Calculated properties

Crystal; System; Functional; Length of the new Ge-Ge bond in the product [Å]
chlorine-passivated germanium (001) surface with 2×1 periodicity; "reaction GeH4(g) + Cl* → GeH3* + HCl(g) (exchange with a surface group; the two bonds swap partners) at a surface Ge atom, 2.56 nm² surface cell"; r2SCAN+rVV10; 2.43